Simulation summary

Ag-doped Σ3 (111)[1$\bar{1}$0] symmetric tilt grain boundary in bcc W, one segregated atom for every 0.70 nm² of boundary / RPBE (remark: the same calculation in r2SCAN missed its lab check) / segregation energy from a substitutional site in bulk W (negative if bound) (most stable site) -1.30 eV